omega-Ti, at p = 3 GPa; DFT (PBEsol); density of states within about 0.2 eV of the Fermi level: 0.967 states/eV per atom
HgZnSSe (space group No. 160); Stillinger-Weber (force field); elastic constant C44: 23.16 GPa
LiMg2Pt (space group No. 225), -1% equibiaxial strain in (001); DFT (PBEsol); volume: 16 Å³ per atom
Cs4DyV3S9 (space group No. 146); DFT (PBE); volume: 29 Å³ per atom
LuZnFeO4 (space group R3m); r2SCAN meta-GGA (remark: doubtful: it includes the strain energy of another functional's geometry); formation energy: -2.4 eV per atom
Ca2MgPdCu (space group No. 44); DFT (PBEsol); density: 4.129 g/cm³; mean distance to the nearest neighbour: 2.793 Å; lattice constant a: 4.387 Å; lattice constant b: 8.889 Å; lattice constant c: 5.661 Å; mean distance from the Cu site to its 3 nearest neighbours: 2.649 Å
HfTi3TaN5 (space group No. 160); DFT (PBEsol); formation energy: -1.8 eV per atom
cubic BAs, +3.38% shear deformation between [001] and [110]; PET-OMat-S (machine-learned potential); energy relative to the unstrained cell: 6.786 meV/atom; shear stress: 4.579 GPa
InGaAl4N6 (space group Cm); PET-MAD-S 1.6 (machine-learned potential); shear modulus (Hill average): 108.9 GPa; Young's modulus (Hill average): 274.0 GPa; Poisson's ratio (Hill average): 0.258; Vickers hardness (empirical estimate): 16.44 GPa; longitudinal speed of sound in a polycrystal: 8.537 km/s; transverse speed of sound in a polycrystal: 4.874 km/s
KSr2AsI2 (space group No. 187); DFT (PBEsol) (remark: doubtful); static dielectric constant: 10
HgZn3S2Se2 (space group No. 38), +2% equibiaxial strain in (010); GLLB-SC; electron effective mass: 0.11 electron masses
Pb3GeSSe2Te, nanosheet, +1.5% uniaxial strain along the shortest lattice vector; PET-MAD-S 1.6 (machine-learned potential); energy relative to the unstrained cell: -1.599 meV/atom; uniaxial stress, positive in tension: 0.336 N/m